First-principles data

Compound, Space group, System, Functional, Remark, Result
Cd2 Hg1 S1 Se2, "Cmc2₁, orthorhombic", -, TASK, -, calculated bandgap 1.46 eV
CH₃N₃O₂Se, "P-1, triclinic", -, r²SCAN+D3(BJ), doubtful, electron effective mass m* 3.51 m₀
D019 Fe₃Ga, -, all spins aligned parallel, PBEsol, -, unit-cell edge length a 5.094 Å; cell length c 4.113 Å; theoretical density 8.526 g/cc; average distance from each atom to its closest neighbor 2.469 Å
Fe2 Ni9 Pt1, "P4/mmm, tetragonal", -, SCAN+rVV10, doubtful: it includes the strain energy of another functional's geometry, heat of formation -0.14 eV per atom
Al4 C1 N2 O1, "I-42m, tetragonal", -, HSE06, -, calculated bandgap 3.03 eV
Hg3GeO4, P1, -, TASK, doubtful, orientationally averaged effective hole mass (harmonic average) 1.235 m₀
As2 Ba1 Ge1 O8, "C2/m, monoclinic", -, HSE06+BSE, -, binding energy of the first direct exciton 0.754 eV; optical gap (lowest bright exciton) 4.290 eV; reflectance at 589 nm 9.318 %; refractive index at a wavelength of 589 nm 1.879
sulphur dioxide (SO₂), "Aea2, orthorhombic", at 0.5 gigapascals, r²SCAN+D3(BJ), -, calculated bandgap 2.76 eV